formula; case; theory; remark; result
gas-phase reaction Co(MeCp)2 + HF → Co(MeCp)F + MeCpH; -; ωB97M(2)//PBE0-D3(BJ); "not checked against measurements; far from the other functionals; a ground state's spin is unsure"; heat of reaction at 298 K (ΔH, negative if exothermic) 200.5 kJ/mol
the gas-phase oxidative addition MoCp(CO)(NO) + CH4 → MoH(CH3)Cp(CO)(NO); -; ωB97M-V//ωB97X-D3(BJ) (ωB97X-V for some structures); this method missed its lab check on transition metals' reaction enthalpies; "heat of reaction ΔH at 298 K -35.0 kJ/mol; reaction Gibbs energy ΔrG at 100 °C and 1 bar 20.9 kJ/mol; reaction Gibbs energy ΔrG at 200 °C and 1 bar 35.7 kJ/mol; reaction Gibbs energy ΔrG at 300 °C and 1 bar 50.2 kJ/mol; reaction Gibbs energy ΔrG at 400 °C and 1 bar 64.5 kJ/mol"
gas-phase reaction SiHBr3 → SiBr3 + H; -; PBE0-D3(BJ); not checked against measurements; "ΔH_rxn at 298 K 347.8 kJ/mol; ΔS at 298 K and 1 bar 120 J/(mol K)"
the gas-phase reaction Al(OiPr)3 + NH3 → Al(NH2)(OiPr)2 + iPrOH; -; PBE0-D3(BJ); not checked against measurements; "heat of reaction at 298 K (ΔH, negative if exothermic) 45.6 kJ/mol; reaction entropy change at 298 K, 1 bar 60 J/(mol K)"
gas-phase reaction TiBr4 + H2O → TiBr3(OH) + HBr; -; PBE0-D3(BJ); not checked against measurements; "heat of reaction at 298 K (ΔH, negative if exothermic) 16.4 kJ/mol; reaction entropy change at 298 K, 1 bar 33 J/(mol K)"
gas-phase reaction TiI4 + N2H4 → Ti(NH2NH)I3 + HI; -; ωB97M-V//ωB97X-D3(BJ); this method missed its lab check on transition metals' reaction enthalpies; "heat of reaction ΔH at 298 K -22.4 kJ/mol; reaction Gibbs energy ΔrG at 100 °C and 1 bar -24.0 kJ/mol; reaction Gibbs energy ΔrG at 200 °C and 1 bar -25.2 kJ/mol; reaction Gibbs energy ΔrG at 300 °C and 1 bar -26.7 kJ/mol; reaction Gibbs energy ΔrG at 400 °C and 1 bar -28.4 kJ/mol"
gas-phase reaction Ga(NEt2)3 + H2S → Ga(NEt2)2(SH) + HNEt2; -; ωB97M(2)//PBE0-D3(BJ); not checked against measurements; heat of reaction at 298 K (ΔH, negative if exothermic) -61.8 kJ/mol
gas-phase reaction Fe(hfac)2 + H2O → Fe(OH)(hfac) + Hhfac; hfac: hexafluoroacetylacetonato; ωB97M(2)//PBE0-D3(BJ); not checked against measurements; heat of reaction at 298 K (ΔH, negative if exothermic) 119.6 kJ/mol
gas-phase reaction Al(C2H5)F2 → Al(CH2)F2 + CH3; -; r2SCAN-D4//PBE0-D3(BJ); not checked against measurements; ΔH_rxn at 298 K 315.2 kJ/mol
gas-phase oxidative addition IrCp(CO) + CH3OH → IrH(CH3O)Cp(CO); -; PW6B95-D3(BJ)//ωB97X-D3(BJ); "the same calculation in ωB97M-V missed its lab check on transition metals' reaction enthalpies; strong spin-orbit coupling is left out"; heat of reaction ΔH at 298 K -128.7 kJ/mol
gas-phase reaction AlMe3 + HF → AlMe2F + CH4; -; CCSD(T)//PBE0-D3(BJ); -; heat of reaction at 298 K (ΔH, negative if exothermic) -198.4 kJ/mol
gas-phase reaction MoF6 + Si(NH2)(OSiH3)3 → Mo(NH2)F5 + SiF(OSiH3)3; "second reactant: a molecular model of an amino group on oxide; surface modeled: silicon oxynitride"; ωB97M-V//ωB97X-D3(BJ); not checked against measurements; "heat of reaction ΔH at 298 K -54.6 kJ/mol; reaction Gibbs energy ΔrG at 100 °C and 1 bar -56.2 kJ/mol; reaction Gibbs energy ΔrG at 200 °C and 1 bar -56.6 kJ/mol; reaction Gibbs energy ΔrG at 300 °C and 1 bar -56.9 kJ/mol; reaction Gibbs energy ΔrG at 400 °C and 1 bar -57.1 kJ/mol"
bimolecular gas-phase exchange SiF4 + SiH3N(CH3)2 → SiF3N(CH3)2 + SiH3F; -; CCSD(T)//ωB97X-D3(BJ); not checked against measurements; heat of reaction ΔH at 298 K -10.8 kJ/mol
the gas-phase reaction Mo(O)HF2 → MoOF + HF; -; r2SCAN-D4//PBE0-D3(BJ); not checked against measurements; heat of reaction at 298 K (ΔH, negative if exothermic) 249.5 kJ/mol
the gas-phase reaction Al(acac)I2 → Al(CH3C(O)CHC(CH2)O)I + HI; acac: acetylacetonate; ωB97M-V//PBE0-D3(BJ); not checked against measurements; ΔH_rxn at 298 K 275.4 kJ/mol
addition reaction MoO2F2 + H2O → MoO(OH)2F2 in the gas phase; -; ωB97M-V//ωB97X-D3(BJ); not checked against measurements; "heat of reaction ΔH at 298 K -16.5 kJ/mol; reaction Gibbs energy ΔrG at 100 °C and 1 bar 35.1 kJ/mol; reaction Gibbs energy ΔrG at 200 °C and 1 bar 48.8 kJ/mol; reaction Gibbs energy ΔrG at 300 °C and 1 bar 62.3 kJ/mol; reaction Gibbs energy ΔrG at 400 °C and 1 bar 75.6 kJ/mol"
the gas-phase reaction Al(N(CH3)2)2Cl → AlH(N(CH3)2)Cl + CH3NCH2; -; ωB97M-V//PBE0-D3(BJ); not checked against measurements; ΔH_rxn at 298 K 166.1 kJ/mol
the gas-phase ligand exchange RuF5 + SiH2Cl2 → RuClF4 + SiH2ClF; -; PBE0-D3(BJ)//ωB97X-D3(BJ); not checked against measurements; heat of reaction ΔH at 298 K -103.4 kJ/mol
gas-phase reaction Al(CH2CHCH2)(C2H5)2 → AlH(CH2CHCH2)(C2H5) + C2H4; -; ωB97M(2)//PBE0-D3(BJ); the same calculation in ωB97M-V missed its lab check; ΔH_rxn at 298 K 119.3 kJ/mol
formation of WCl5 and SiH3Cl from WCl6 and SiH3 via gas-phase abstraction; -; CCSD(T)//ωB97X-D3(BJ); "the same calculation in ωB97M-V missed its lab check on transition metals' reaction enthalpies; strong spin-orbit coupling is left out"; heat of reaction ΔH at 298 K -242.3 kJ/mol
gas-phase reaction Sn(NEt2)2 → SnH(NEt2) + EtN=CHMe; -; CCSD(T)//PBE0-D3(BJ); not checked against measurements; heat of reaction at 298 K (ΔH, negative if exothermic) 103.4 kJ/mol
the gas-phase reaction PBr3 + H2O → PBr2(OH) + HBr; -; PBE0-D3(BJ); not checked against measurements; "heat of reaction at 298 K (ΔH, negative if exothermic) -8.1 kJ/mol; reaction entropy change at 298 K, 1 bar 2 J/(mol K)"
gas-phase reaction CH3CH(CH3)NHCCH → CH3CHNHCCH + CH3; -; r2SCAN+rVV10//PBE0-D3(BJ); not checked against measurements; ΔH_rxn at 298 K 313.8 kJ/mol
gas-phase reaction SbH2I → SbH + HI; -; CCSD(T)//PBE0-D3(BJ); not checked against measurements; heat of reaction at 298 K (ΔH, negative if exothermic) 166.5 kJ/mol
gas-phase reaction RhCl3 + SiH4 → RhHCl2 + SiH3Cl; -; r2SCAN-D4//PBE0-D3(BJ); "not checked against measurements; a ground state's spin is unsure"; heat of reaction at 298 K (ΔH, negative if exothermic) -99.7 kJ/mol
gas-phase reaction Al(CH3)3 + Si(NH2)4 → Al(CH3)2(NH2) + Si(CH3)(NH2)3; "second reactant: a molecular model of an amino group; surface modeled: silicon nitride"; ωB97M-V//ωB97X-D3(BJ); not checked against measurements; "heat of reaction ΔH at 298 K -29.6 kJ/mol; reaction Gibbs energy ΔrG at 100 °C and 1 bar -35.6 kJ/mol; reaction Gibbs energy ΔrG at 200 °C and 1 bar -37.6 kJ/mol; reaction Gibbs energy ΔrG at 300 °C and 1 bar -39.7 kJ/mol; reaction Gibbs energy ΔrG at 400 °C and 1 bar -41.9 kJ/mol"
gas-phase reaction GaMe2Cl + H2O → GaMe2(OH) + HCl; -; r2SCAN-D4//PBE0-D3(BJ); not checked against measurements; heat of reaction at 298 K (ΔH, negative if exothermic) 64.0 kJ/mol
the gas-phase oxidative addition RhCl3 + HCl → RhHCl4; -; CCSD(T)//ωB97X-D3(BJ); "the same calculation in ωB97M-V missed its lab check on transition metals' reaction enthalpies; a ground state's spin is unsure; a species has a lower, rearranged form"; heat of reaction ΔH at 298 K 69.2 kJ/mol
gas-phase oxidative addition of SiH4 to RhCl(CO)2 to form RhH(SiH3)Cl(CO)2; -; r2SCAN-D4//ωB97X-D3(BJ); the same calculation in ωB97M-V missed its lab check on transition metals' reaction enthalpies; heat of reaction ΔH at 298 K -78.8 kJ/mol
gas-phase reaction BiH2(SH) → BiH + H2S; -; ωB97M-V//PBE0-D3(BJ); "not checked against measurements; spin-orbit coupling is treated only roughly"; "heat of reaction at 298 K (ΔH, negative if exothermic) 47.3 kJ/mol; reaction Gibbs energy, ΔrG, at T = 298 K and p = 1 bar 13 kJ/mol; reaction Gibbs energy, ΔrG, at T = 500 K and p = 1 bar -11 kJ/mol; reaction Gibbs energy, ΔrG, at T = 700 K and p = 1 bar -34 kJ/mol"
the gas-phase ligand exchange SnCl4 + BH3 → SnHCl3 + BH2Cl; -; ωB97M-V//ωB97X-D3(BJ); not checked against measurements; "heat of reaction ΔH at 298 K -31.3 kJ/mol; reaction Gibbs energy ΔrG at 100 °C and 1 bar -41.4 kJ/mol; reaction Gibbs energy ΔrG at 200 °C and 1 bar -44.3 kJ/mol; reaction Gibbs energy ΔrG at 300 °C and 1 bar -47.2 kJ/mol; reaction Gibbs energy ΔrG at 400 °C and 1 bar -50.1 kJ/mol"
the gas-phase silylation HfI4 + Si2H6 → Hf(SiH3)I3 + SiH3I; -; ωB97M-V//ωB97X-D3(BJ); not checked against measurements; "heat of reaction ΔH at 298 K 107.4 kJ/mol; reaction Gibbs energy ΔrG at 100 °C and 1 bar 97.9 kJ/mol; reaction Gibbs energy ΔrG at 200 °C and 1 bar 95.4 kJ/mol; reaction Gibbs energy ΔrG at 300 °C and 1 bar 92.8 kJ/mol; reaction Gibbs energy ΔrG at 400 °C and 1 bar 90.3 kJ/mol"